Computed values

When Zr3Fe5Al (P63/mmc) is calculated with DFT-r2SCAN (remark: the magnetic order is undecided), the net magnetic moment is 0.4 μB/atom. We ran DFT-r2SCAN on Li8PbBi2ZnO12 (P2, No. 3) and found that its volume is 10 Å³/atom. We ran DFT-PBEsol on a (102)-oriented Ta2Ir2AlSb surface (I-42d, No. 122) and found that its surface energy is 2.4 J/m2. We ran DFT-HSE06 on SrLaPrCo2ThO8 (P4mm, No. 99) (remark: 4f moments left out) and found that its net magnetic moment is 0.0 μB/atom. When BaSr4ZnBeTiN6 (P4/nmm, No. 129) is calculated with DFT-r2SCAN, the shear modulus is 32 GPa and the Young's modulus is 84 GPa. When a (20-3)-oriented Sr4Ag2O5 surface (C2/m, No. 12) is calculated with DFT-r2SCAN, the surface energy is 0.6 J/m2. We ran r2SCAN+rVV10 on a (0001)-oriented RbSiH2F3 surface (R3m, No. 160) and found that its surface energy is 0.0 J/m2. We ran the study of a defect (r2SCAN, against HSE06's band edges) on interstitial H in BaAgCuTe2 (Pnma) and found that its defect's formation energy in mid-gap, under the growth that favours it is 1.64 eV. When MoSeI (F-43m, No. 216) is calculated with r2SCAN+rVV10, the density is 6.86 g/cm³, the energy above competing phases is -5 meV/atom and the cohesive energy is 3.99 eV/atom. We ran DFT-PBEsol on TaPd4PtAu2Bi (Amm2) and found that its volume is 18 Å³/atom. When Lu4Te5 (P63/mmc, No. 194) is calculated with DFT-r2SCAN, the volume is 31 Å³/atom. When alpha-silver orthovanadate (elements: metals) is calculated with DFT-r2SCAN, the energy of the cheapest swap of two unlike atoms is 3.07 eV. When LiTi4Ta14Re16Bi4 (P4/mmm, No. 123) is calculated with DFT-r2SCAN, the formation energy is -0.4 eV/atom. We ran DFT-r2SCAN on a (11-20)-oriented Al3TaN4 surface (P63mc, No. 186) and found that its surface energy is 2.0 J/m2. We ran DFT-r2SCAN on the (041) surface of ZrVB4 (Pbam) and found that its work function is 4.3 eV. We ran DFT-r2SCAN on BaLu2Te4 (Pnma, No. 62) and found that its density is 6.85 g/cm³, its energy above competing phases is -34 meV/atom and its cohesive energy is 4.58 eV/atom. When YPt3Be2 (P6/mmm, No. 191) is calculated with DFT-PBEsol, the volume is 15 Å³/atom. We ran r2SCAN+rVV10 on HgCd4Te5 (R3m, No. 160) and found that its bulk modulus is 43 GPa. We ran DFT-HSE06 on V2W3O12 (Pbcn, No. 60) and found that its computed least direct gap is 2.53 eV. When CrBe31C16 (I-43m, No. 217) is calculated with DFT-r2SCAN (remark: the magnetic order is undecided), the largest atomic moment is 2.45 μB, the magnetisation is 0.14 T and the size of the spin polarisation at Fermi level is 100 %. We ran DFT-r2SCAN on a neutral vacant Mg site in Mg11V10O21 (Cm, No. 8) and found that its change of the net moment by a vacancy is 1.3 μB. We ran DFT-r2SCAN on a (010) slab of lithium bismuthate (LiBiO3) (Pnna, No. 52) (remark: perhaps lowered by a distortion) and found that its surface energy is 1.0 J/m2. We ran DD-r2SCANH with spin-orbit coupling on MgHg2CdTe4 (I-42m) and found that its excess of the least direct gap over the band gap by DD-r2SCANH is 0.00 eV. When Hf2Ni2InSb (I-42d, No. 122) is calculated with DFT-r2SCAN, the computed band gap is 0.5 eV. When NaSrCaInO4 (P2/c, No. 13) is calculated with an optimally tuned hybrid (PBE-based, with a spin-orbit correction), the computed excess of the least direct gap over the band gap, by the optimally tuned hybrid is 0.09 eV. We ran derived from HSE06, and from the study of doping limits (r2SCAN, against HSE06's band edges) on Zn2PtO4 (Imma) and found that its span between the two doping limits is 1.21 eV. We ran r2SCAN+rVV10 on ScAlSiTe (P-3m1, No. 164) and found that its formation energy is -0.7 eV/atom. We ran DFT-r2SCAN on CsScF4 (Ama2, No. 40) and found that its formation energy is -3.9 eV/atom. We ran DFT-r2SCAN on Co6Ru2Al17Ge3 (Amm2, No. 38) and found that its volume is 14 Å³/atom. When H at an interstitial site in AgAu2TaTe4 (P-42m, No. 111) is calculated with r2SCAN+rVV10, against HSE06's band edges, the defect's donor level, below the conduction-band bottom is 1.36 eV, the defect's acceptor level, above the valence-band top is 0.28 eV, the defect's deepest level, from the nearer band edge is 0.28 eV and the formation energy of interstitial H⁺ at the valence-band top is 1.50 eV. When HgTi2OTe2 (P4/mmm, No. 123) is calculated with DFT-r2SCAN, the net magnetic moment is 0.0 μB/atom. When the (112) surface of PbSeO4 (I41/a) is calculated with DFT-r2SCAN, the surface energy is 0.4 J/m2.